DFT results

## cubic SrPdZn₄ (space group F4̄3m)
LDA results
remark: doubtful: it includes the strain energy of another functional's geometry
formation energy: -0.28 eV per atom

## RhCu2 (space group I4/mmm)
r²SCAN results
formation energy: 0.07 eV per atom

## cubic Mo₃In (space group Pm3̄n)
N12 results
formation energy: 0.12 eV per atom

## tetragonal ordered VMo₀.₅W₀.₅O₅ (space group P4̄)
r2SCAN+D3(BJ)-ATM results
remark: not the ground state
formation energy: -2.38 eV per atom

## orthorhombic SnSi₅ (space group Imm2)
HSE06 results
remark: doubtful: it includes the strain energy of another functional's geometry
formation energy: 0.08 eV per atom

## tetragonal CdPb₄SSe₄ (space group I4̄m2)
PET-OMAD-S (machine-learned potential) results
formation energy: -0.33 eV per atom

## tetragonal La₄Cu₂O (space group I4/mmm)
MACE-MPA-0 (machine-learned potential) results
formation energy: -0.89 eV per atom

## orthorhombic Hf₂Pb (space group Cmcm)
HSE06 results
formation energy: -0.09 eV per atom

## tetragonal ScPtAu (space group I4mm)
TM results
formation energy: -0.83 eV per atom

## orthorhombic Ba₂Ga₂O₅ (space group Imma)
HSE06 results
formation energy: -2.30 eV per atom

## orthorhombic ordered Al₀.₆Ga₀.₂In₀.₂N (space group Imm2)
GGA-PBEsol results
formation energy: -0.69 eV per atom

## monoclinic carbon dioxide (space group Cc)
r2SCAN+D3(BJ) results
remark: doubtful: it includes the strain energy of another functional's geometry
formation energy: -0.91 eV per atom

## triclinic ordered Mg₀.₅Cd₀.₅SiSb₁.₅P₀.₅ (space group P1)
GGA-PBEsol results
formation energy: -0.03 eV per atom

## rhombohedral Ba₂CaTa₂O₈ (space group R3̄m)
MS-B86bl results
formation energy: -2.84 eV per atom

## SrSbAs (space group Cmcm)
MS-B86bl results
remark: doubtful: it includes the strain energy of another functional's geometry
formation energy: -0.75 eV per atom

## monoclinic ordered BeZnTe₁.₅Se₀.₅ (space group C2)
HSE06 results
formation energy: -0.62 eV per atom